First-principles data

Ir5Rh3 (space group Cmmm), neutral Ir vacancy (site 3 of 3), 32-atom cell, Ir-rich; DFT (r2SCAN); ΔE_f: 1.64 eV
ordered CdSe0.625Te0.375 (space group P3m1), neutral missing Te atom (site 1 of 3), 48-atom cell, from the pure elements; MACE-MPA-0+D3(BJ) (machine-learned potential); ΔE_f: 2.16 eV
Ag2SbAlS4 (space group P1), neutral missing S atom (site 4 of 4), 32-atom cell, from the pure elements; DFT (LDA) (remark: doubtful: it includes the strain energy of another functional's geometry); ΔE_f: 1.81 eV
SnPtTe (space group Pca2_1), neutral Pt antisite on the Te site, 24-atom cell, from the pure elements; AM05 (remark: doubtful: it includes the strain energy of another functional's geometry); ΔE_f: 2.10 eV